First-principles data

With RPBE on rescaled r2SCAN geometries, we obtain for the Ta_Cu + N_i defect complex in Cu in #225 (108-atom host supercell) (remark: not checked against measurements; only an order of magnitude, with no vibrational entropy) a common logarithm of the equilibrium pair formation constant at 100 °C (pairs over the product of unbound solutes, each normalised per host atom, at infinite dilution) of 19.6 and a common logarithm of the equilibrium pair formation constant at 400 °C (pairs over the product of unbound solutes, each normalised per host atom, at infinite dilution) of 11.2.
Calculations on the O–O interstitial–interstitial complex in Al in #225 (108-atom host supercell) with RPBE on rescaled r2SCAN geometries (remark: not checked against measurements; takes r2SCAN's k-mesh correction, which is too large for this functional; only an order of magnitude, with no vibrational entropy) yield a common logarithm of the equilibrium pair formation constant at 100 °C (pairs over the product of unbound solutes, each normalised per host atom, at infinite dilution) of 4.3 and a common logarithm of the equilibrium pair formation constant at 400 °C (pairs over the product of unbound solutes, each normalised per host atom, at infinite dilution) of 2.6.